Within rev-vdW-DF2//r²SCAN+rVV10, the reaction H* → H(g) (desorption of a radical) at a surface Si atom on hydrogen-covered 4H-SiC(11-20) (in-plane supercell area 1.07 nm²) (remark: not checked against measurements) is found to have a desorption energy of 3.98 eV.
The reaction CH3* → CH3(g) (desorption of a radical) at a surface Ga atom on otherwise clean GaAs(111)A-2×2 (adjacent to a bare arsenic site, in-plane cell area 1.66 nm²) was studied in rev-vdW-DF2//r²SCAN+rVV10 (remark: not checked against measurements), where its desorption energy equals 1.68 eV.